DFT results

We ran r²SCAN on Co2Pd (space group P-3m1) and found that its field gradient Vzz (Co) is -1.31 ×10²¹ V/m², its field gradient's asymmetry (Co) is 0.00, its quadrupole coupling size (Co) is 13.3 MHz, its highest NQR line (Co) is 2.85 MHz, its field gradient Vzz (Pd) is 4.38 ×10²¹ V/m² and its field gradient's asymmetry (Pd) is 0.00.
We ran r²SCAN on barite-type RaSO4 and found that its field gradient Vzz (Ra) is -13.8 ×10²¹ V/m², its field gradient's asymmetry (Ra) is 0.79, its field gradient Vzz (S) is -0.90 ×10²¹ V/m², its field gradient's asymmetry (S) is 0.73, its quadrupole coupling size (S) is 1.51 MHz and its highest NQR line (S) is 0.818 MHz.
When Sr4GeN4 (space group No. 14) is calculated with r²SCAN, the field gradient Vzz (Ge) is 4.21 ×10²¹ V/m², the field gradient's asymmetry (Ge) is 0.58, the quadrupole coupling size (Ge) is 20.0 MHz and the highest NQR line (Ge) is 3.24 MHz.
When Ba8Rh3Se (space group No. 166) is calculated with r²SCAN+rVV10, the field gradient Vzz (Rh) is -5.09 ×10²¹ V/m², the field gradient's asymmetry (Rh) is 0.64, the field gradient Vzz (Se) is 3.70 ×10²¹ V/m² and the field gradient's asymmetry (Se) is 0.00.
When Sr2Ag3Zn4Sn (space group No. 115) is calculated with r²SCAN, the field gradient Vzz (Sr) is 1.93 ×10²¹ V/m², the field gradient's asymmetry (Sr) is 0.77, the quadrupole coupling size (Sr) is 14.2 MHz, the highest NQR line (Sr) is 2.25 MHz, the field gradient Vzz (Sn) is -10.4 ×10²¹ V/m² and the field gradient's asymmetry (Sn) is 0.00.
When Zr2Pt9Al (space group No. 123) is calculated with r²SCAN, the field gradient Vzz (Zr) is 0.16 ×10²¹ V/m², the field gradient's asymmetry (Zr) is 0.00, the quadrupole coupling size (Zr) is 0.683 MHz, the highest NQR line (Zr) is 0.205 MHz, the field gradient Vzz (Al) is -0.08 ×10²¹ V/m² and the field gradient's asymmetry (Al) is 0.00.
We ran r²SCAN on Y2AgAl3 (space group No. 69) and found that its field gradient Vzz (Ag) is 9.56 ×10²¹ V/m² and its field gradient's asymmetry (Ag) is 0.02.
When FrSbO(OH)4 (space group No. 2) is calculated with r²SCAN, the field gradient Vzz (Fr) is 3.56 ×10²¹ V/m², the field gradient's asymmetry (Fr) is 0.98, the field gradient Vzz (Sb) is 5.05 ×10²¹ V/m², the field gradient's asymmetry (Sb) is 0.89, the quadrupole coupling size (Sb) is 66.4 MHz and the highest NQR line (Sb) is 17.9 MHz.
When TiAu8Al2 (space group No. 12) is calculated with r²SCAN, the field gradient Vzz (Ti) is 2.93 ×10²¹ V/m², the field gradient's asymmetry (Ti) is 0.23, the quadrupole coupling size (Ti) is 17.5 MHz, the highest NQR line (Ti) is 3.73 MHz, the field gradient Vzz (Al) is -1.99 ×10²¹ V/m² and the field gradient's asymmetry (Al) is 0.14.
When BaSrIrO4 (space group No. 107) is calculated with r²SCAN, the field gradient Vzz (Ba) is -2.46 ×10²¹ V/m², the field gradient's asymmetry (Ba) is 0.00, the quadrupole coupling size (Ba) is 14.1 MHz, the highest NQR line (Ba) is 7.03 MHz, the field gradient Vzz (Sr) is -1.44 ×10²¹ V/m² and the field gradient's asymmetry (Sr) is 0.00.
We ran r²SCAN+rVV10 on K3Ba2UTe6 (space group No. 12) and found that its field gradient Vzz (Ba) is 3.37 ×10²¹ V/m², its field gradient's asymmetry (Ba) is 0.09, its quadrupole coupling size (Ba) is 19.2 MHz and its highest NQR line (Ba) is 9.63 MHz.
When Sr2GeAs2 (space group No. 14) is calculated with r²SCAN+rVV10, the field gradient Vzz (Ge) is 10.6 ×10²¹ V/m², the field gradient's asymmetry (Ge) is 0.63, the quadrupole coupling size (Ge) is 50.3 MHz and the highest NQR line (Ge) is 8.10 MHz.
When TaAlGe (space group No. 15) is calculated with r²SCAN, the field gradient Vzz (Ta) is -7.24 ×10²¹ V/m², the field gradient's asymmetry (Ta) is 0.30, the quadrupole coupling size (Ta) is 555 MHz, the highest NQR line (Ta) is 118 MHz, the field gradient Vzz (Al) is -1.79 ×10²¹ V/m² and the field gradient's asymmetry (Al) is 0.68.
We ran r²SCAN on KBiZn4O7 (space group P63mc) and found that its field gradient Vzz (K) is 0.013 ×10²¹ V/m², its field gradient's asymmetry (K) is 0.00, its quadrupole coupling size (K) is 0.019 MHz, its highest NQR line (K) is 0.010 MHz, its field gradient Vzz (Bi) is 1.10 ×10²¹ V/m² and its field gradient's asymmetry (Bi) is 0.00.
When Ca2MnAl2Si4BO16 (space group No. 2) is calculated with r²SCAN+U, the field gradient Vzz (Mn) is 4.42 ×10²¹ V/m², the field gradient's asymmetry (Mn) is 0.51, the quadrupole coupling size (Mn) is 35.3 MHz, the highest NQR line (Mn) is 10.1 MHz, the field gradient Vzz (B) is -0.60 ×10²¹ V/m² and the field gradient's asymmetry (B) is 0.77.
We ran r²SCAN on BaCaGaGeN (space group No. 11) and found that its field gradient Vzz (Ge) is -4.12 ×10²¹ V/m², its field gradient's asymmetry (Ge) is 0.23, its quadrupole coupling size (Ge) is 19.5 MHz, its highest NQR line (Ge) is 3.24 MHz, its field gradient Vzz (N) is 2.18 ×10²¹ V/m² and its field gradient's asymmetry (N) is 0.73.
When Sc2Pt3AuSi4 (space group No. 115) is calculated with r²SCAN, the field gradient Vzz (Sc) is 1.74 ×10²¹ V/m², the field gradient's asymmetry (Sc) is 0.19, the quadrupole coupling size (Sc) is 9.25 MHz and the highest NQR line (Sc) is 1.98 MHz.
We ran r²SCAN on Sr2RhN2 (space group No. 139) and found that its field gradient Vzz (Sr) is 2.82 ×10²¹ V/m², its field gradient's asymmetry (Sr) is 0.00, its quadrupole coupling size (Sr) is 20.8 MHz, its highest NQR line (Sr) is 3.46 MHz, its field gradient Vzz (Rh) is -17.9 ×10²¹ V/m² and its field gradient's asymmetry (Rh) is 0.00.
We ran r²SCAN on LaCoGa4 (space group No. 63) and found that its field gradient Vzz (La) is 6.90 ×10²¹ V/m², its field gradient's asymmetry (La) is 0.81, its quadrupole coupling size (La) is 34.4 MHz, its highest NQR line (La) is 6.85 MHz, its field gradient Vzz (Co) is -1.29 ×10²¹ V/m² and its field gradient's asymmetry (Co) is 0.68.
When Ba8AgBi5 (space group No. 82) is calculated with r²SCAN+rVV10, the field gradient Vzz (Ag) is -0.61 ×10²¹ V/m² and the field gradient's asymmetry (Ag) is 0.00.
When ZrRh5In4 (space group No. 123) is calculated with r²SCAN, the field gradient Vzz (Zr) is 2.75 ×10²¹ V/m², the field gradient's asymmetry (Zr) is 0.00, the quadrupole coupling size (Zr) is 11.7 MHz and the highest NQR line (Zr) is 3.52 MHz.
When RbTlMgF6 (space group No. 74) is calculated with r²SCAN, the field gradient Vzz (Mg) is -1.94 ×10²¹ V/m², the field gradient's asymmetry (Mg) is 0.04, the quadrupole coupling size (Mg) is 9.31 MHz and the highest NQR line (Mg) is 2.79 MHz.
We ran r²SCAN+U on Ra3Fe2O6 (space group No. 139) and found that its field gradient Vzz (Fe) is 1.31 ×10²¹ V/m² and its field gradient's asymmetry (Fe) is 0.01.
We ran r²SCAN on KZrVO5 (space group C2/c) and found that its field gradient Vzz (K) is 2.86 ×10²¹ V/m², its field gradient's asymmetry (K) is 0.94, its quadrupole coupling size (K) is 4.16 MHz, its highest NQR line (K) is 2.37 MHz, its field gradient Vzz (Zr) is -22.6 ×10²¹ V/m² and its field gradient's asymmetry (Zr) is 0.33.
We ran r²SCAN on Ti6GeBi2 (space group No. 189) and found that its field gradient Vzz (Ge) is -5.82 ×10²¹ V/m², its field gradient's asymmetry (Ge) is 0.00, its quadrupole coupling size (Ge) is 27.6 MHz, its highest NQR line (Ge) is 4.60 MHz, its field gradient Vzz (Bi) is 9.99 ×10²¹ V/m² and its field gradient's asymmetry (Bi) is 0.00.
We ran r²SCAN+rVV10 on (NH4)2MoO4 (space group No. 12) and found that its field gradient Vzz (Mo) is 2.58 ×10²¹ V/m², its field gradient's asymmetry (Mo) is 0.83, its quadrupole coupling size (Mo) is 1.37 MHz and its highest NQR line (Mo) is 0.373 MHz.
When Fe2Ge (space group No. 164) is calculated with r²SCAN, the field gradient Vzz (Ge) is 3.76 ×10²¹ V/m², the field gradient's asymmetry (Ge) is 0.00, the quadrupole coupling size (Ge) is 17.8 MHz and the highest NQR line (Ge) is 2.97 MHz.
We ran r²SCAN on Y2ZrIn (space group P4/mmm) and found that its field gradient Vzz (In) is -5.09 ×10²¹ V/m², its field gradient's asymmetry (In) is 0.00, its quadrupole coupling size (In) is 95.0 MHz and its highest NQR line (In) is 15.8 MHz.
When Ho3Rh9Sn3Si2 (space group No. 189) is calculated with r²SCAN, the field gradient Vzz (Sn) is 4.04 ×10²¹ V/m², the field gradient's asymmetry (Sn) is 0.54, the field gradient Vzz (Si) is -2.09 ×10²¹ V/m² and the field gradient's asymmetry (Si) is 0.00.
When LaFe12O19 (space group P63/mmc) is calculated with r²SCAN+U, the field gradient Vzz (La) is -15.0 ×10²¹ V/m², the field gradient's asymmetry (La) is 0.00, the quadrupole coupling size (La) is 74.8 MHz and the highest NQR line (La) is 16.0 MHz.
We ran r²SCAN on La6RuIr (space group R-3) and found that its field gradient Vzz (La) is -7.35 ×10²¹ V/m², its field gradient's asymmetry (La) is 0.31, its quadrupole coupling size (La) is 36.6 MHz, its highest NQR line (La) is 7.77 MHz, its field gradient Vzz (Ru) is 0.25 ×10²¹ V/m² and its field gradient's asymmetry (Ru) is 0.00.
When raspite (lead(II) tungstate) (space group No. 14) is calculated with r²SCAN, the field gradient Vzz (Pb) is -15.1 ×10²¹ V/m², the field gradient's asymmetry (Pb) is 0.57, the field gradient Vzz (W) is -19.1 ×10²¹ V/m² and the field gradient's asymmetry (W) is 0.72.